Computed values

DD-r²SCANH predicts that Lu2ZrTiO7 in Imma has an onset of strong absorption (10 per μm) of 5.280 eV, a reflectance at 589 nm of 12.64 %, a refractive index at 589 nm of 2.103, an extinction coefficient at 589 nm of 0.000, a refractive index at 193 nm of 2.368 and an extinction coefficient at 193 nm of 0.711.
HSE06 predicts that trigonal MnLiKCl6 (11-20) in P312, #149 (12.5 Å slab) (remark: doubtful: the cell's symmetry or starting geometry may have kept it from a lower structure) has a surface energy of 0.26 J/m2.
HSE06 predicts that V_Pd^0 (site 2 of 5) in tetragonal BiAuPd14 in P4/mmm, #123 (calculated in a cell of 32 atoms) has a density of states within about 0.4 eV of the Fermi level of 0.894 states/eV per atom.
r²SCAN predicts that Re_Ga in Heusler GaCo2Fe (substituted fraction x = 1/8) has a density of states within about 0.4 eV of the Fermi level of 0.319 states/eV per atom, a spin polarisation near the Fermi level of 27.36 %, a net spin moment of the cell of 44 μB and a largest spin moment on one atom of 3.022 μB.
HSE06+D3(BJ) predicts that monoclinic V2ZrTe6 in C2/m, #12 has a net magnetic moment of 0.37 μB/atom.
PBEsol gives trigonal Al3Cu2Co (11-20) in P3m1, #156 (8.2 Å slab) a net magnetic moment of 0.10 μB/atom.
HSE06 gives rhombohedral ZnCd2MgS4 in R3m, #160 a calculated band gap of 2.56 eV.
HSEsol predicts that P substituting for O in ZrGeO4 in I41/amd (1 in 24) has a calculated widest gap near the Fermi level of 1.824 eV, a calculated gap between filled and empty levels of 1.716 eV, a net spin moment of the cell of 1 μB and a largest spin moment on one atom of 0.389 μB.
rVV10 predicts that Cl_S (site 4 of 5) in monoclinic Re2Mo2S5Te3 in Pm, #6 (substituted fraction x = 1/10) has a density of states within about 0.4 eV of the Fermi level of 0.405 states/eV per atom.
HISS gives a nanosheet of trigonal cobalt trichloride in P-31m, #162 (2L) a calculated smallest direct gap of 4.065 eV.
HSE06 gives triclinic PbAlCa4Ba2 in P-1, #2 a density of states within about 0.4 eV of the Fermi level of 0.589 states/eV per atom.
rVV10 gives a nanosheet of monoclinic SnVSe4 in C2/m, #12 (1-layer-thick film) a work function of 5.57 eV.